First-principles data

formula	space group	case	functional	result
K3La2AcTe6	C2/m, no. 12	-	r2SCAN+rVV10 shifted to the HSE06 gap	calculated onset above band gap 0.51 eV; onset of direct absorption at 10 per μm 2.92 eV; direct absorption at 589 nm 0.00 per μm; efficiency of an ideal solar cell 0.5 μm thick by direct absorption 5.7 %
Li2Fe(PO4)2	P-1, no. 2	-	r2SCAN+U	field gradient Vzz (P) 0.86 ×10²¹ V/m²; field gradient's asymmetry (P) 0.26
Ti2Ta2C3	C2/m, no. 12	-	DFT-r2SCAN	mean Bader charge (Ti) 1.64 e; mean Bader charge (Ta) 1.34 e; mean Bader charge (C) -1.98 e
K2TlRhBr6	R-3, no. 148	-	r2SCAN with spin–orbit coupling	r2SCAN gap with the coupling 1.40 eV
HgOs2F11	C2/m	189Os Mössbauer spectrum	DFT-r2SCAN	mean isomer shift against a source of ¹⁸⁹Ir 0.36 mm/s
NH4B6PO10(OH)4·H2O	P-1, no. 2	-	r2SCAN+rVV10	electron mass (at 25° from a) 0.53 m_e; electron mass (at 18° from c) 0.63 m_e; electron mass (at 24° from [1−10]) 0.67 m_e
zircon thorium germanate	-	-	DFT-HSE06	calculated band gap 5.8 eV
CsTlCo2Cl6	C2/c, no. 15	-	r2SCAN+U+rVV10	energy above hull 76 meV/atom; density 3.82 g/cm³; formation energy with spin-orbit coupling -1.273 eV/atom
ordered Ba0.5Sr0.5S	P4/mmm, no. 123	-	r2SCAN+rVV10	mean Bader charge (Ba) 1.44 e; mean Bader charge (Sr) 1.55 e; mean Bader charge (S) -1.49 e
Li3PdGa3O8	R-3m, no. 166	-	DFT-HSE06	calculated least direct gap 4.16 eV; calculated band gap with spin-orbit coupling 3.63 eV
C12H14O2S	P21, no. 4	-	r2SCAN+rVV10	volume 9 Å³/atom
HfNbRh6	P-6m2, no. 187	-	DFT-r2SCAN	interband ε2 (3 eV) 26; interband ε2 (5 eV) 12
Ba2Au2In3	C2/m, no. 12	-	DFT-r2SCAN	volume 29 Å³/atom
BaEu2Si3O10	P21/m, no. 11	-	DFT-r2SCAN	energy above hull 8 meV/atom; cohesive energy 6.25 eV/atom; density 5.10 g/cm³
C3H4N8O4	P-1	-	r2SCAN+rVV10 shifted to the HSE06 gap	onset of direct absorption at 1 per μm 4.41 eV; calculated onset above band gap 0.12 eV; onset of direct absorption at 10 per μm 4.52 eV; direct absorption at 589 nm 0.00 per μm; efficiency of an ideal solar cell 0.5 μm thick by direct absorption 0.0 %
Sr4Ru2O9	P321, no. 150	-	r2SCAN shifted to the HSE06 gap	refractive index at long wavelengths 2.16; electronic permittivity 4.66; refractive index at 589 nm 2.30; birefringence at long wavelengths 0.046; birefringence at 589 nm 0.041; Abbe number 7.2